Calculations on Fr2RbCeCl6 (space group Fm-3m) with HSE06 yield a sizes of the largest moments within atomic spheres (Ce) of 0.98 μB. With HSE06, we obtain for Lu2(SO4)3 (space group R-3c) a theoretical band gap of 7.79 eV. With r2SCAN, we obtain for the cerium ruthenium boride CeRu2B2 (space group #70) an electrons per atom (filled shells, B 2p) of 2.3 and a band centre from the Fermi level (filled shells, B 2p) of -3.33 eV. Calculations on the strontium palladium bismuth phosphide SrPd7Bi2P2 (space group #12) with r2SCAN yield a mean Bader charge (Sr) of 1.46 e, a mean Bader charge (Pd) of -0.28 e, a mean Bader charge (Bi) of 0.49 e and a mean Bader charge (P) of -0.23 e. Calculations on F6GeHg3Te2 (space group #164) with r²SCAN+rVV10 shifted to the HSE06 gap yield an onset of direct absorption at 1 per μm of 3.66 eV, a theoretical onset above band gap of 0.32 eV, an onset of direct absorption at 10 per μm of 3.69 eV, a direct absorption at 589 nm of 0.00 per μm and an efficiency of an ideal solar cell 0.5 μm thick by direct absorption of 0.6 %. Calculations on the titanium vanadium telluride Ti6VTe2 (space group #189) with r2SCAN yield a reflectance (450 nm) of 52 %, a reflectance (550 nm) of 50 %, a reflectance (633 nm) of 55 % and a reflectance (650 nm) of 56 %. With r2SCAN, we obtain for the yttrium copper silicide YCu2Si2 (space group #139) a volume of 15.6 Å³ per atom. Calculations on the Ta-V compound Ta4V9 (space group #166) with r2SCAN yield a magnetisation of 0.060 T and a spin polarisation at Fermi level of -17 %. With r2SCAN, we obtain for the Hf-Ni-Ir-Ga compound HfNiIrGa (space group #216) a sunlight absorbed by an opaque piece of 49 %, a daylight through a 10 nm film of 33 % and a mean interband ε2 from 800 to 2500 nm of 54. Calculations on the europium palladium silicide EuPd2Si2 (space group #139) with r2SCAN yield an interband ε2 (0.5 eV) of 79, an interband ε2 (0.75 eV) of 53, an interband ε2 (1 eV) of 37, an interband ε2 (1.25 eV) of 20, an interband ε2 (1.5 eV) of 14 and an interband ε2 (2 eV) of 8.0. Calculations on the lithium dysprosium zirconium sulfide Li2Dy2ZrS6 (space group #12) with r2SCAN yield a nearest neighbours (Zr–S) of 2.56 Å, a nearest neighbours (Li–S) of 2.63 Å and a nearest neighbours (Dy–S) of 2.70 Å. Calculations on CsNaO5Si2 (space group #33) with r2SCAN yield a hole mass (along c) of 38 m_e.